With PBEsol, we obtain for a single Fe adatom at an A step (with a square microfacet) of Ru(0001) a first-neighbour Ru distance at the step foot of 2.40 Å, a net Bader charge at the bottom of the step of 0.32 e and a Hirshfeld spin moment, absolute value, at the step's foot of 2.86 μ_B.
With rev-vdW-DF2, we obtain for Cr_1 on clean RuAl(110) a nearest-neighbour distance to Ru at the saddle point for the most facile hop of 2.34 Å, a perpendicular height at the transition state for the most favourable hop, referenced to the clean surface's highest atom of 2.00 Å, a Bader charge at the saddle point for the most favorable hop of 0.33 e and a Hirshfeld spin moment (absolute value) of the diffusing adatom at the top of the lowest hopping barrier of 4.03 μ_B.